| Crystal | System | Theory | Remark | Result |
|---|---|---|---|---|
| α-quartz SiO2(0001) with 9.7 geminal silanols per nm² | etch step (*O)SiF3 + H2O(g) → *OH + SiF3(OH)(g) (H2O breaking the last Si-O back bond; once the site has reacted with 1 HF), 1.44 nm² cell | ωB97M-V//r2SCAN+rVV10 | not checked against measurements | E_ads before reaction (negative = bound) -0.39 eV; net reaction energy including product desorption, relative to the separated reactants 0.21 eV; ΔE_rxn (separated reactants → separated products, most favourable site found) 0.17 eV; ΔE from separated reactants to adsorbed products, prior to desorption -0.32 eV; E_des of the gaseous product 0.53 eV |
| otherwise H-covered Si(001)-(2×1) with SB steps (nonrebonded) | reaction SiH2Cl2(g) → SiHCl2* + H* (dissociative adsorption) at two neighbouring atoms of a step's edge (bare Si and bare Si), 4.73 nm² simulation cell | rev-vdW-DF2//r2SCAN+rVV10 | not checked against measurements | E_ads before reaction (negative = bound) -0.36 eV; energy change on going from the separated reactants to the product -2.40 eV |
| clean Si(001)-2×1 | reaction BH3(g) → BH2* + H* (dissociative adsorption; BH2 goes to the Ge atom and H to the Si atom) at the two atoms of one dimer (bare Si and bare Ge), 2.36 nm² cell | HSE06-D3(BJ)//r2SCAN+rVV10 | not checked against measurements | E_ads before reaction (negative = bound) -1.80 eV |